* LiO<sub>4</sub>ScTi (space group C2): r2SCANh magnetization M 0.00 μB/atom
* RhPtAg2Cd4 (space group P4/mmm): r2SCAN+rVV10 magnetization M 0.00 μB/atom
* NbO<sub>3</sub>Rb (space group Pm-3m): r2SCANh magnetization M 0.00 μB/atom
* As<sub>2</sub>Li<sub>2</sub>Si (space group P2<sub>1</sub>2<sub>1</sub>2<sub>1</sub>): r2SCAN+rVV10 magnetization M 0.00 μB/atom
* Al<sub>4</sub>ScY (space group F-43m): r²SCAN magnetization M 0.00 μB/atom
* Tb2Ni3Sb4 (space group P-4m2): r²SCAN (remark: 4f moments left out) magnetization M 0.00 μB/atom
* ThV2O6 (space group Cmmm): r2SCAN+U magnetization M 0.22 μB/atom
* EuIO<sub>6</sub>Zn (space group P312): r²SCAN magnetization M 0.67 μB/atom